With r²SCAN, we obtain for Ti2Pt2InAl in P-6m2 a rigidity modulus of 51.4 GPa, a tensile modulus of 139 GPa, a Poisson's ratio (μ) of 0.35, a density of 10.6 g cm⁻³, a modulus of hydrostatic compression of 154 GPa and an elastic anisotropy index Aᵁ of 0.72.

Calculations on Au3In2Bi2 in C2/m with r2SCAN+rVV10 yield a rigidity modulus of 11.9 GPa, a tensile modulus of 33.3 GPa, a Poisson's ratio (μ) of 0.40, a density of 11.9 g cm⁻³, a modulus of hydrostatic compression of 52.2 GPa and an elastic anisotropy index Aᵁ of 4.3.

Calculations on Ba2Mg6Ge3 in P-62m with r²SCAN yield a rigidity modulus of 31.2 GPa, a tensile modulus of 74.8 GPa, a Poisson's ratio (μ) of 0.20, a density of 3.66 g cm⁻³, a modulus of hydrostatic compression of 41.5 GPa and an elastic anisotropy index Aᵁ of 0.05.

Calculations on AuY4S2 in Cmcm, no. 63 with r²SCAN yield a rigidity modulus of 43.2 GPa, a tensile modulus of 110 GPa, a Poisson's ratio (μ) of 0.27, a density of 6.05 g cm⁻³, a modulus of hydrostatic compression of 81.6 GPa and an elastic anisotropy index Aᵁ of 0.44.